Computed values

At the HSE06 level, a sheet of SnZnSe2 in R3m (2 layers) shows a theoretical smallest direct gap of 1.314 eV.
According to PBEsol, the (110) surface plane of bcc Au (6.9 Å film) has a ⟨d_NN⟩ of 2.803 Å, a film thickness measured between the outermost atomic centers of 4.573 Å and a shortest nearest-neighbor distance of 2.803 Å.